First-principles data

Q: What does DFT (LDA) give for ordered SrS<sub>0.25</sub>Se<sub>0.75</sub> (P4/mmm)?
A: The formation energy from the elements is -2.16 eV per atom.

Task: estimate the PET-OMat-S (machine-learned potential) result for ordered Si<sub>0.125</sub>Ge<sub>0.875</sub> (R3).
Answer: formation energy from the elements 0.13 eV per atom

Task: estimate the vdW-DF-C09 result for ZnCdMg<sub>2</sub>Se<sub>4</sub> (Cm).
Answer: formation energy from the elements -0.91 eV per atom

Q: What does DFT-PBEsol give for PbInNaO<sub>4</sub> (I-4)?
A: The formation energy from the elements is -1.12 eV per atom.

Q: What does SevenNet-l3i5 (machine-learned potential) give for Sc2NS (R-3m)?
A: The formation energy from the elements is -1.92 eV per atom.

Task: estimate the PET-MAD-S 1.6 (machine-learned potential) result for In<sub>2</sub>CaSiGe (C2/m).
Answer: formation energy from the elements -0.28 eV per atom

Q: What does DFT-PBEsol give for NbSc<sub>3</sub>N<sub>4</sub> (Cmmm)?
A: The formation energy from the elements is -1.93 eV per atom.

Task: estimate the OFR2 result for Bi<sub>2</sub>Sc<sub>3</sub>Se (Immm).
Answer: formation energy from the elements -1.07 eV per atom

Q: What does MACE-MPA-0+D3(BJ) (machine-learned potential) give for GaInO<sub>3</sub> (Pcca)?
A: The formation energy from the elements is -1.85 eV per atom.

Q: What does DFT-PBEsol give for AlInSc<sub>2</sub>N<sub>4</sub> (P4mm)?
A: The formation energy from the elements is -1.24 eV per atom.

Task: estimate the DFT-PBEsol result for CuYTe<sub>2</sub>O<sub>8</sub> (P-1).
Answer: formation energy from the elements -1.44 eV per atom

Q: What does DFT-r2SCAN give for GaIn<sub>5</sub>As<sub>6</sub> (C222)?
A: The formation energy from the elements is -0.39 eV per atom.

Q: What does DFT-PBEsol give for ordered GeSe<sub>0.5</sub>Te<sub>0.5</sub> (I-42d)?
A: The formation energy from the elements is 0.14 eV per atom.

Task: estimate the DFT-PBEsol result for GaLuK<sub>2</sub>O<sub>4</sub> (P2/m).
Answer: formation energy from the elements -2.22 eV per atom

Task: estimate the DFT (LDA) result for MgCa<sub>2</sub>Te<sub>3</sub> (P-3m1).
Answer: formation energy from the elements -1.42 eV per atom

Task: estimate the DFT-r2SCAN result for Hf2LiIn (P4/mmm).
Answer: formation energy from the elements 0.07 eV per atom

Task: estimate the DFT-HSE06 result for ZrHfGe<sub>2</sub>O<sub>8</sub> (Cm).
Answer: formation energy from the elements -2.58 eV per atom

Task: estimate the DFT-HSE06 result for CoYC<sub>2</sub> (Amm2) (remark: doubtful: it includes the strain energy of another functional's geometry).
Answer: formation energy from the elements -0.30 eV per atom

Task: estimate the MS0 result for Li<sub>2</sub>KAs (R3m).
Answer: formation energy from the elements -0.65 eV per atom

Task: estimate the DFT-r2SCAN result for Zn<sub>2</sub>CuLa (R3m).
Answer: formation energy from the elements -0.27 eV per atom

Q: What does SevenNet-l3i5 (machine-learned potential) give for CrW<sub>3</sub> (Fm-3m)?
A: The formation energy from the elements is 0.07 eV per atom.

Task: estimate the DFT (LDA) result for Ga<sub>3</sub>AlCa<sub>4</sub>O<sub>10</sub> (Fmm2) (remark: doubtful: it includes the strain energy of another functional's geometry).
Answer: formation energy from the elements -2.84 eV per atom

Q: What does vdW-DF3-opt2 give for TiSn<sub>2</sub>S<sub>2</sub>Se<sub>4</sub> (P3m1)?
A: The formation energy from the elements is -0.65 eV per atom.

Task: estimate the MS0 result for CaP<sub>2</sub> (P2<sub>1</sub>/m) (remark: doubtful: it includes the strain energy of another functional's geometry).
Answer: formation energy from the elements -0.74 eV per atom

Q: What does DFT-PBEsol give for MgHg<sub>3</sub>S<sub>2</sub>Se<sub>2</sub> (Cmm2)?
A: The formation energy from the elements is -0.47 eV per atom.

Task: estimate the SCAN result for RbCuC2 (P4/mmm).
Answer: formation energy from the elements 0.20 eV per atom

Q: What does r²SCAN+D4 give for ordered In<sub>0.25</sub>Al<sub>0.75</sub>P (Cm)?
A: The formation energy from the elements is -0.63 eV per atom.

Task: estimate the DFT-HSE06 result for LiHS (lithium bisulfide) (Ama2).
Answer: formation energy from the elements -0.85 eV per atom
Measurements on LiHS (phase not stated) find a formation enthalpy of -254.4 kJ/mol.

Q: What does DFT-r2SCAN give for AlTaHf (Ima2)?
A: The formation energy from the elements is -0.26 eV per atom.

Q: What does DFT-PBEsol give for HgSnS<sub>2</sub> (P-3m1)?
A: The formation energy from the elements is -0.28 eV per atom.

Task: estimate the DFT-PBEsol result for ZnIrSr (P-6m2).
Answer: formation energy from the elements -0.14 eV per atom

Task: estimate the OFR2 result for Ta2GeP (Pc).
Answer: formation energy from the elements -0.48 eV per atom